Within HSE06+D3(BJ), Cl on an O dangling-bond site (one Si backbond) near the interface of a-SiO<sub>2</sub> on a MoS<sub>2</sub> monolayer (at a depth of 1.5 Å in amorphous SiO<sub>2</sub> from interface 1) (remark: one site in one model; not checked against measurements) is found to have a passivation reaction energy (negative if exothermic) exchanging atoms with Cl2 molecules and O2 molecules (Fermi level at mid-gap of monolayer MoS2) of -0.31 eV.

Within r2SCAN+rVV10, an O dangling bond (backed by two Hf) with Cl in place of the O near the interface of amorphous HfO2 on monolayer MoS2 (at a depth of 1.2 Å in amorphous HfO<sub>2</sub> from interface 1) (remark: one site in one model; not checked against measurements) is found to have a passivation reaction energy (negative if exothermic) exchanging atoms with Cl2 molecules and O2 molecules (Fermi level at mid-gap of monolayer MoS2) of -0.12 eV.

an O dangling bond (backed by one Si) with Cl in place of the O near the interface of SiO2 on Si(001) (model 2) (at a depth of 3.8 Å in amorphous SiO<sub>2</sub> from interface 2) was studied in hybrid DFT (HSE06) (remark: one site in one model; its depth differs with its charge; not checked against measurements), where its passivation ΔE referenced to molecular Cl<sub>2</sub> and O<sub>2</sub>, midgap Fermi level of Si, negative if exothermic equals -0.12 eV.